First-principles data

crystal & case & theory & remark & result \\
\hline
amorphous InGaZnO4 quenched at 3 K/ps & O atom (neighbours Ga at 1.80 Å (which has 4 O), Zn at 1.94 Å (4 O), Zn at 1.99 Å (5 O); 3.3 Å from the defect) at an O vacancy (charge 0; the missing O was bonded to 2 In, 1 Ga and 1 Zn; nearest metals Ga at 1.5 Å, Zn at 1.8 Å, In at 2.0 Å, In at 2.5 Å and Zn at 3.3 Å) & HSE06 ΔSCF on r2SCAN geometries & not checked against measurements; a learned potential made the glass & core-level O 1s binding-energy shift (relative to its element's mean in the defect-free film) -0.29 eV \\
α-cristobalite SiO2(101) surface with 4.9 single silanol groups per nm² & O atom (in Cl3H2MoO2; bonded to H and Mo; donating an H bond to O; one of 2 alike) of the adsorbed product of the step O-MoOCl3* + H2O → O-MoCl3(OH)2* (earlier: MoOCl4 binds at O-H and loses Cl as HCl), surface concentration Γ = 0.61 nm⁻² & HSE06 ΔSCF on r2SCAN+rVV10 geometries & not checked against measurements; the product may have lower forms & core-level O 1s binding-energy shift (relative to O bonded to Mo in gaseous MoOCl4) -1.28 eV \\